Simulation summary

Mg4Pt5Al(101) slab (P4/mmm), 8.6 Å film | HSE06 | work function: 4.05 eV
Sc3Zn4Si2 (P31m), Ga at the Si position, 1 in 6 | MACE-MPA-0 (machine-learned potential) | ΔE_sub: 0.28 eV
MoSi7C8 (P3m1) | MN12-SX | DOS near EF (about ±0.4 eV): 0.076 states/eV per atom
BaPt2CuAu2 (Cccm) | r²SCAN | calculated band-gap energy: 0.00 eV
SrGeF6 (Fm-3m) | N12 | me*: 0.72 m0
Ga3AlN3P (R3m) | LDA | GH: 86.98 GPa | E_Hill: 219.9 GPa | c11: 293.9 GPa | c12: 97.51 GPa
Sr2MgBi2 (Cmc21) | PBEsol | heat of formation: -0.81 eV/atom
MgBe2N2(10-11) slab (P-3m1), 6.8 Å film | r²SCAN | ionization energy: 4.25 eV
FrYPo2 (P63/mmc) | r²SCAN | heat of formation: -1.38 eV/atom
Ti2Sn (P63/mmc), Lu substituting for Ti (11-fold site), 4.17% Lu | rMS-RPBEl (remark: doubtful: the average over energy may be far from the value at the Fermi level itself, and can even change the other way) | DOS near EF (about ±0.4 eV): 0.882 states/eV per atom
zirconium tungstate (Pmn21), Hf at the Zr position, 1 in 4 | r²SCAN | a-axis lattice constant: 5.924 Å | b-axis lattice constant: 7.295 Å | unit-cell edge length c: 9.191 Å | mean dopant–neighbour distance over the 6 closest atoms: 2.066 Å | change in average atomic volume: -0.300 %
Ba4CaTe5, (11-20) thin film, about 10 Å thick ({110} on the underlying cubic axes), with Sr for the outermost Ba | HISS | calculated minimum vertical band gap: 2.702 eV